Computed values

BEEF-vdW gives ordered PbS0.6Se0.4 in R-3m (-3% uniaxial deformation along [0001]) an energy relative to the unstrained cell of 3.969 meV/atom and a uniaxial stress, positive in tension of -1.397 GPa.

DFT (LDA) gives alpha-AlF3 a calculated band gap of 7.7 eV. Measurements on AlF3 (R-3c) find a band gap of 11.0 eV (approximate value).

DFT (r2SCAN) gives BaSrGa2Sn2 in P4mm a resistivity from phonons at 300 K (in the basal plane) of 42.95 μΩ cm, a resistivity from phonons at 300 K (along c) of 305.0 μΩ cm, an electron-phonon coupling constant λ of 0.916 and an electrons' mean free path at 300 K of 3.395 nm.

PBE0 predicts that LiHS in Ama2 (on the lattice of LiHSe) has a calculated band gap of 5.3 eV.

DFT (PBEsol) predicts that ilmenite-type ZnTiO3 in R-3 (+2.4% biaxial strain in the (0001) plane) has a volume of 10 Å³/atom.

r2SCAN+D4 gives Na2TeSOF4 in Cm a calculated band gap of 2.4 eV.

DFT (r2SCAN) gives SiGe4C in P3m1 (+1.5% uniaxial strain along [1-100]) a calculated band gap of 0.0 eV.

hybrid DFT (HSE06) predicts that LaPO4 in I4_1/a has an elastic Debye temperature of 425.8 K.